Simulation summary

Crystal & Case & Functional & net potential-energy increase ΔE$_p$ after 10.28 fs [eV] & net potential-energy increase ΔE$_p$ after 22.81 fs [eV] & net potential-energy increase ΔE$_p$ after 38.21 fs [eV] & net potential-energy increase ΔE$_p$ after 55.81 fs [eV] & net potential-energy increase ΔE$_p$ after 80.01 fs [eV] \\
\hline
Si(111), with one H on each top Si atom, then modified (added HCl: 0.9 per nm²) & recoil ejection of Cl from the surface, kick along the outward normal to the Cl atom, which has 1 Cl-Si bond to the surface and lies 0.15 Å below the highest atom, 1.15 nm² cell at 0 K, one trajectory after a recoil of 4.902 eV & r2SCAN molecular dynamics & 0.92 & 2.10 & 3.08 & 3.74 & 4.07 \\